First-principles data

Within PET-OMat-S (machine-learned potential), an Al_Hf^{0} center (12-fold site) in monoclinic intermetallic Hf6MoAl in C2/m (32-atom cell, μi = μi(pure element)) is found to have an energy of formation of -0.8 eV.